DFT results

Compound, Space group, Case, Theory, Remark, Result, observed
KMn2O(HPO4)(PO4), P2_1/m, -, r²SCAN+U, -, gap slope with pressure 20.8 meV/GPa; calculated gap slope with log volume -1.68 eV; calculated least direct gap slope with log volume -2.10 eV; log moment slope with log volume 0.20; hydrostatic bulk modulus 80.7 GPa, -
CaNi2AsN, Cmcm, -, r²SCAN, -, volume 14 Å³/atom, -
Y2Ni3ZnGa4, P-4m2, -, r²SCAN, -, bulk modulus 113 GPa, -
BaAu3Al2, Cmcm, -, r²SCAN, -, interband ε2 (0.5 eV) 62; interband ε2 (0.75 eV) 45; interband ε2 (1 eV) 35; interband ε2 (1.25 eV) 25; interband ε2 (1.5 eV) 20; interband ε2 (2 eV) 15, -
Y6SbTe3S2, C2/m, -, r²SCAN+rVV10, -, wavelength (dip in reflectance) 460 nm; reflectance (dip in reflectance) 24 %, -
CsHgPdF5, Imma, -, HSE06, -, calculated least direct gap 2.66 eV; calculated band gap with spin-orbit coupling 2.64 eV; calculated least direct gap with spin-orbit coupling 2.64 eV, -
Cs2SrP2O6, R-3m, -, r²SCAN, -, mean Bader basin volume (Cs) 32.1 Å³; mean Bader basin volume (Sr) 17.3 Å³; mean Bader basin volume (P) 5.5 Å³; mean Bader basin volume (O) 17.0 Å³, -
Li4La3Ge4, Immm, -, r²SCAN, -, absorption of a small sphere in water (400 to 700 nm) 12 μm²/μm³; absorption of a small sphere in water (700 to 1350 nm) 5.6 μm²/μm³, -
BaMnV2O8, C2/m, -, r²SCAN+U, -, other spins edge below the valence band top 0.00 eV; other spins edge above the conduction band bottom 0.37 eV, -
Ca2YAgSe4, P2/m, -, r²SCAN+rVV10, -, volume 25 Å³/atom, -
BaNi4As3, P4/mmm, -, r²SCAN, -, elastic constant (C11) 157 GPa; elastic constant (C12) 57.0 GPa; elastic constant (C13) 71.3 GPa; elastic constant (C33) 127 GPa; elastic constant (C44) 40.7 GPa; elastic constant (C66) 20.2 GPa, -
W3O6(P2O7), P2_1/m, -, HSE06, -, calculated band gap 0.0 eV, -
HfRuRhZn, Pmmm, -, r²SCAN, -, nearest neighbours (Hf–Ru) 2.70 Å; nearest neighbours (Rh–Zn) 2.70 Å, -
SrMg6Au4, P-6m2, -, r²SCAN, -, interband ε2 (0.5 eV) 97; interband ε2 (0.75 eV) 78; interband ε2 (1 eV) 45; interband ε2 (1.25 eV) 28; interband ε2 (1.5 eV) 19; interband ε2 (2 eV) 13, -
BaLaRh, R-3m, -, r²SCAN+rVV10, -, "electrons per atom (filled shells, Rh 4d) 8.6; band centre from the Fermi level (filled shells, Rh 4d) -2.39 eV", -
Sc2MgHf, R-3m, -, r²SCAN, -, resistivity times mean free path along worst axis 430 ×10⁻¹⁶ Ω m², -
Cs2NaNpF6, Fm-3m, neptunium-237 Mössbauer spectra, r²SCAN, -, isomer shift against NpAl2 (Np) 34 mm/s, -
Ca3Pd6PtB2, R-3m, -, r²SCAN, -, plasma frequency 2.69 eV; rms Fermi velocity 4.92 ×10⁵ m/s; resistivity times mean free path 36.2 ×10⁻¹⁶ Ω m²; lowest plasma frequency 2.20 eV; highest plasma frequency 3.48 eV; resistivity times mean free path along best axis 24.0 ×10⁻¹⁶ Ω m², -
V2FeNi5, Pbam, -, r²SCAN, -, magnetisation 0.034 T; spin polarisation at Fermi level 92 %, -
Ca2Rh4GaSn3, P-4m2, -, r²SCAN, -, plasma frequency 3.99 eV; rms Fermi velocity 5.18 ×10⁵ m/s; resistivity times mean free path 16.8 ×10⁻¹⁶ Ω m²; lowest plasma frequency 3.32 eV; highest plasma frequency 4.29 eV; resistivity times mean free path along best axis 14.3 ×10⁻¹⁶ Ω m², -
Rb4LiCe3Te8, R-3m, -, r²SCAN+rVV10, -, magnetic moment 0.0 μB/atom, -
CuCrTiS4, Cm, -, r²SCAN, -, largest spin moment within a sphere 2.67 μB, -
Ca3LaTe4, I4/mmm, -, r²SCAN+rVV10, -, permittivity at 633 nm (ε1) 4.5; permittivity at 633 nm (ε2) 0.62, -
Sr2Nb5O9, P4/mmm, -, r²SCAN, "metallic, and in good metals electrons carry most of the heat", bulk over shear modulus 1.81; longitudinal sound speed 7.39 km/s; transverse sound speed 4.17 km/s; mean sound speed 4.64 km/s; Debye temperature 588 K; minimum lattice thermal conductivity 1.6 W/(m K), -
K3Ca(CO3)(PO4), P2_1/m, -, r²SCAN, -, hole mass (along b) 15 m_e; hole mass (at 9° from [10−1]) 19 m_e, -
Li3PO4, Pnma, -, r²SCAN, -, energy above hull 0.0 meV/atom; cohesive energy 5.02 eV/atom; density 2.46 g/cm³, density = 2.45 g/cm³ (orthorhombic (S1_2))
gersdorffite (NiAsS), P2_13, -, HSE06, -, calculated gap of one spin 2.21 eV, -
Ca2LaAgTe4, P2/m, -, r²SCAN+rVV10, -, bulk over shear modulus 2.14; longitudinal sound speed 3.68 km/s; transverse sound speed 1.97 km/s; mean sound speed 2.20 km/s; Debye temperature 207 K; minimum lattice thermal conductivity 0.42 W/(m K), -
ZrCl2, P-1, -, r²SCAN+rVV10, -, bulk over shear modulus 1.46; longitudinal sound speed 4.09 km/s; transverse sound speed 2.45 km/s; mean sound speed 2.71 km/s; Debye temperature 281 K; minimum lattice thermal conductivity 0.61 W/(m K), -
NaPbZnCl5, C2/c, -, r²SCAN+rVV10, -, mean Bader charge (Na) 0.88 e; mean Bader charge (Pb) 1.39 e; mean Bader charge (Zn) 1.18 e; mean Bader charge (Cl) -0.69 e, -
Y3Sc5S8, R-3m, -, r²SCAN, -, plasma frequency 5.94 eV; rms Fermi velocity 7.17 ×10⁵ m/s; resistivity times mean free path 10.5 ×10⁻¹⁶ Ω m²; lowest plasma frequency 5.91 eV; highest plasma frequency 6.00 eV; resistivity times mean free path along best axis 10.3 ×10⁻¹⁶ Ω m², -
Pd2TaGa, P4/mmm, -, r²SCAN, -, permittivity at 633 nm (ε1) -5.5; permittivity at 633 nm (ε2) 14, -